## rutile SnO$_{2}$, S$_{\mathrm{O}}$, direction-averaged, at a neutral defect density of 1e20 cm^-3
r²SCAN + T-matrix and Boltzmann transport results
remark: this method missed its lab check
lattice thermal conductivity at 300 K (free paths limited by boundaries to 20 nm): 10.4 W/(m K)
lattice thermal conductivity at 300 K (free paths limited by boundaries to 100 nm): 18.4 W/(m K)
lattice thermal conductivity at 300 K (free paths limited by boundaries to 1000 nm): 28.2 W/(m K)